InGaZnO4 with an amorphous structure, O atom (bonded to 1 In and 3 Ga at 1.87 to 2.21 Å), undefected host, quenched structure no. 4; HSE06 on r²SCAN geometries (remark: such values missed their lab check; a learned potential made the glass); ¹⁷O QCC (C_Q) 2.13 MHz
In2O3 with an amorphous structure, O atom (bonded to 4 In; 3.89 Å from the defect) at an O vacancy (charge +2; the missing O was bonded to 3 In; nearest metals In at 2.5 Å, In at 2.7 Å, In at 2.8 Å, In at 2.9 Å and In at 3.6 Å); HSE06 on r²SCAN geometries (remark: such values missed their lab check; a learned potential made the glass; the sign means little, as η is near 1); ¹⁷O QCC (C_Q) -1.78 MHz
amorphous In-Ga-O with In:Ga = 3:1, O atom (bonded to 3 In and 1 Ga at 1.90 to 2.33 Å), undefected host, quenched structure no. 3; HSE06 on r²SCAN geometries (remark: such values missed their lab check; a learned potential made the glass); ¹⁷O QCC (C_Q) -1.89 MHz
amorphous In-Ga-Zn oxide (In:Ga:Zn = 1:2:1), O atom (bonded to 1 In and 2 Ga; 2.64 Å from the defect) at interstitial H (charge +1; as a hydroxyl; nearest metals Ga at 2.4 Å, Ga at 2.4 Å, Zn at 2.4 Å, Ga at 2.7 Å and Zn at 2.8 Å); HSE06 on r²SCAN geometries (remark: such values missed their lab check; a learned potential made the glass; the sign means little, as η is near 1); ¹⁷O QCC (C_Q) 5.41 MHz
amorphous In-Ga-Zn oxide (In:Ga:Zn = 2:1:1), O atom (bonded to 2 In and 1 Ga; 3.68 Å from the defect) at interstitial H (charge -1; as H on metal; nearest metals In at 1.8 Å, Ga at 2.6 Å, Zn at 2.7 Å, Zn at 2.7 Å and In at 2.7 Å); LAK on r²SCAN geometries (remark: such values missed their lab check; a learned potential made the glass; usually not the lowest form at this charge; includes a lasting rearrangement of the glass); ¹⁷O QCC (C_Q) 4.70 MHz
a-InGaZnO (In:Ga:Zn = 3:1:2), O atom (bonded to 2 In, 1 Ga and 1 Zn; 2.75 Å from the defect) at interstitial H (charge +1; as a hydroxyl; nearest metals Ga at 2.7 Å, In at 2.8 Å, In at 2.8 Å, In at 2.8 Å and Zn at 2.9 Å); LAK on r²SCAN geometries (remark: such values missed their lab check; a learned potential made the glass; includes a lasting rearrangement of the glass); ¹⁷O QCC (C_Q) 2.91 MHz
amorphous In-Zn-O with In:Zn = 1:1, O atom (bonded to 1 In and 3 Zn; 3.77 Å from the defect) at an O vacancy (charge +2; the missing O was bonded to 3 In and 1 Zn; nearest metals In at 2.1 Å, Zn at 2.5 Å, In at 2.6 Å, In at 2.6 Å and In at 3.5 Å); LAK on r²SCAN geometries (remark: such values missed their lab check; a learned potential made the glass; includes a lasting rearrangement of the glass); ¹⁷O QCC (C_Q) 5.15 MHz
a-InGaZnO (In:Ga:Zn = 2:2:1), O atom (bonded to 2 Ga and 1 Zn at 1.82 to 1.99 Å), undefected host, quenched structure no. 4; HSE06 on r²SCAN geometries (remark: such values missed their lab check; a learned potential made the glass); ¹⁷O QCC (C_Q) 5.34 MHz